At the r²SCAN level, the (001) face of In3LiAs2S2 (#115) (remark: may be polar) shows a γ_surf of 0.89 J/m2.

According to GGA-PBEsol, the (110) face of intermetallic Nb3Ga (#86) has a γ_surf of 2.02 J/m2.

At the r²SCAN level, the (103) face of intermetallic Sc3TiNi4 (#123) (spin-paired calculation) shows a γ_surf of 1.65 J/m2.

According to r²SCAN, the (10-14) face of lithium titanium oxide Li2Ti4O9 (#165) (remark: may be polar) has a γ_surf of 1.18 J/m2.

At the r²SCAN level, the (0001) face of intermetallic SrYIn (#194) shows a γ_surf of 0.72 J/m2.

According to r²SCAN, the (210) surface of Co3CuN (Pm-3m) has a γ_surf of 1.98 J/m2.

According to r²SCAN, the (11-20) face of iron rhodium selenide Fe7RhSe16 (#148) (spin-paired calculation) has a γ_surf of 1.08 J/m2.

According to r²SCAN, the (121) face of scandium iron boride ScFeB4 (#55) (spin-paired calculation) has a γ_surf of 2.86 J/m2.